DFT results

r2SCAN on r2SCAN+rVV10 geometries gives an N atom (in C2H7N, which has no bond to the surface; bonded to H and 2 C; accepting an H bond from O, donating an H bond to O) of reacted Hf(NMe2)4 (split into C6H19HfN3 (with H from the slab, on Hf and O) and C2H7N (with H from the slab, with no bond to the surface)) on hydroxylated m-HfO2(-111) with 2.3 terminal OH, 2.3 bridging OH and 2.3 H2O per nm² (coverage 0.76 × 10¹⁴ cm⁻²) (remark: other products may be lower) a ground-state q_Bader(N) of -1.17 e, a N Bader charge (core-hole state, incl. hole charge) of -1.19 e and a screening electrons gained by the adsorbate with the core hole (Bader count, which overstates charge transfer) of 0.17.

DFT (r2SCAN) predicts that a free-standing 0.79 nm diameter [010] nanowire of Ru2Si (space group Pnma) (15 atoms per repeat, as Ru10Si5, 300 K, current along the wire) (remark: not checked against measurements; magnetic here, unlike the bulk, perhaps spuriously; functionals differ widely on its moments) has a ballistic conductance Gb with EF shifted by -0.2 eV of 4.27 G₀, a ballistic conductance Gb with EF shifted by -0.1 eV of 3.18 G₀, a ballistic conductance Gb with EF shifted by +0.1 eV of 3.23 G₀ and a ballistic conductance Gb with EF shifted by +0.2 eV of 4.39 G₀.

LC-ωPBE-D3(BJ)/SMD//B3LYP-D4 gives the wet-etch step in which H3PO4 cleaves the Si-O bond of Si(C6H5)(OH)2-OSiH3, a cluster representing a low-κ film or a silane monolayer, in aqueous solution (with 3 extra explicit water molecules and 1 M etchant, via an associative route other than the lowest route identified) (remark: this method missed its lab check) a Gibbs free energy barrier at 25 °C (largest rise from the reactants or any preceding minimum) of 75.1 kJ/mol.

DFT (r2SCAN) predicts that a Ga atom (bonded to 5 O at 1.81 to 2.03 Å) in amorphous In-Ga oxide (In:Ga = 1:2) (defect-free, quenched sample 8) (remark: such values missed their lab check; a learned potential made the glass) has a ⁷¹Ga quadrupolar coupling constant C_Q of -23.9 MHz and an EFG asymmetry parameter η of 0.66.